Calculations on Sc$_5$RuPd$_4$ (110) [P4/mmm] (9.1 Å film) with r2SCAN+SOC (remark: doubtful: it includes the strain energy of another functional's geometry) yield a surface energy of 1.46 J/m^2.
With r2SCAN+D3(BJ)-ATM+SOC, we obtain for the neutral Te$_{i}$ defect in HgZn$_2$Te$_3$ [Pm] (24-atom cell, from the pure elements) an E$_f$ of 2.47 eV.
Calculations on CdHgOSe [Pca2$_1$] with MACE-MPA-0 (machine-learned potential) yield a G$_{Hill}$ of 13.76 GPa, a Young's modulus (Voigt–Reuss–Hill average) of 38.51 GPa, a ν (Hill average) of 0.399, a longitudinal wave velocity of the polycrystalline aggregate of 3.305 km s⁻¹, a transverse elastic wave velocity in the polycrystal of 1.355 km s⁻¹ and an elastic Debye temperature θ$_D$ of 161.5 K.
Calculations on Mo$_2$Ir$_3$Si$_4$ [Imm2] with BEEF-vdW (remark: doubtful: it includes the strain energy of another functional's geometry) yield an enthalpy of formation of -0.32 eV/atom.
With PBEsol, we obtain for the Re$_{Si}$ defect in 2H-carborundum (1 in 36) a calculated maximum bandgap in the neighbourhood of the Fermi energy of 1.019 eV and a calculated energy gap between occupied and unoccupied states of 0.000 eV. As measured, undoped SiC (2H, P63mc) has a band gap of 3.2 eV.
With HSE06, we obtain for Pb$_4$Sn$_2$S$_2$TeSe$_3$ [Cm] (remark: doubtful) a reciprocal of the direction-averaged inverse hole effective mass of 0.130 m0.
Calculations on Ta$_8$Ni (110) [I4/mmm] (13.5 Å film) with EAM (force field) yield a surface energy of 2.03 J/m^2.
Calculations on La$_4$Y$_2$Sn$_3$N$_2$ [Imm2] with r2SCAN yield a mean nearest-neighbor distance d$_{NN}$(Y) of 2.349 Å.